Q: What does r2SCAN+rVV10 give for Nb₅Te₄ (110) with a TiAlN₂ (001) [rock salt (100)] overlayer?
A: The interface separation energy is 1.17 J m-2, the shortest interfacial contact distance is 2.35 Å and the contact potential difference Φ(TiAlN₂) − Φ(Nb₅Te₄) is -2.25 eV.

Task: estimate the r2SCAN+rVV10 result for Fm-3m CaO(100) on Cmc21 BaMgF4(010).
Answer: interface separation energy 0.520 J m-2, shortest interfacial contact distance 2.37 Å and interface dipole Δ -0.273 eV